Computed values

HSE06 run on sapphire (Al₂O₃), pair made of a silicon atom occupying an aluminum lattice site and a lanthanum atom occupying an aluminum lattice site (Si_Al–La_Al), lowest formation energy configuration for each q (remark: its two charges lie on unlike sites or axes; not checked against measurements) finished: transition level above the valence band top at a hydrostatic volume change of -1.5% (+1/-1) = 7.102 eV, transition level above the valence band top at a hydrostatic volume change of +1.5% (+1/-1) = 6.774 eV, transition level above the valence band top at -2% biaxial strain in the (001) plane (+1/-1) = 7.195 eV, transition level above the valence band top at +2% biaxial strain in the (001) plane (+1/-1) = 6.426 eV, transition level above the valence band top at -1% strain under uniaxial stress along [100] in the most favourable orientation (+1/-1) = 6.967 eV, transition level above the valence band top at +1% strain under uniaxial stress along [100] in the most favourable orientation (+1/-1) = 6.835 eV
HSE06 run on 4H-SiC (space group P6₃mc), pair made of a fluorine interstitial defect and a gallium atom occupying a silicon lattice site (Fᵢ–Ga_Si), lowest formation energy configuration for each q (remark: the pair may not be bound; its two charges lie on unlike sites or axes; not checked against measurements) finished: transition level above the valence band top at a hydrostatic volume change of -1.5% (0/-2) = 1.357 eV, transition level above the valence band top at a hydrostatic volume change of +1.5% (0/-2) = 1.372 eV, transition level above the valence band top at -2% biaxial strain in the (001) plane (0/-2) = 1.445 eV, transition level above the valence band top at +2% biaxial strain in the (001) plane (0/-2) = 1.114 eV, transition level above the valence band top at -1% strain under uniaxial stress along [100] in the most favourable orientation (0/-2) = 1.331 eV, transition level above the valence band top at +1% strain under uniaxial stress along [100] in the most favourable orientation (0/-2) = 1.301 eV